Calculated properties

formula & symmetry & case & theory & remark & result \\
\hline
Al1 As1 & - & -0.5% [001] uniaxial strain & PBE+D3 & doubtful & hole mass (harmonic mean over directions) 0.236 m_e; energy relative to the unstrained cell 0.126 meV/atom; uniaxial stress, positive in tension -0.349 GPa \\
K3NaF4 & Pm-3m & - & PBE0@PBE & - & calculated band gap 8.74 eV \\